Simulation summary

[OFR2] V2CrB6 (P6/mmm), substitutional Ta on the vanadium site (Ta_V), site fraction 1/12: density of states within about 0.4 eV of the Fermi level = 0.405 states/eV per atom, spin polarisation near the Fermi level = 1.42 %, net spin moment of the cell = 7.979 μB, largest spin moment on one atom = 1.634 μB
[BEEF-vdW] WPt2Ni2 (C2/m), neutral Ni vacancy (V_Ni), periodic cell with 30 atoms: density of states within about 0.4 eV of the Fermi level = 0.837 states/eV per atom
[HSE12s] Mn (Cmcm), neutral B in an interstitial position (B_i), periodic cell with 24 atoms: density of states within about 0.4 eV of the Fermi level = 0.683 states/eV per atom
[HSE06] ZrSi2 (C2/c), substitutional In on the Si site (In_Si) (next to 4 Si and 4 Zr), site fraction 1/20: density of states within about 0.4 eV of the Fermi level = 0.171 states/eV per atom